Computed values

| Compound | Symmetry | Method | Heat of formation [eV/atom] |
|---|---|---|---|
| Pd1 Pt1 | I4₁/amd | MACE-MPA-0 (machine-learned potential) | -0.03 |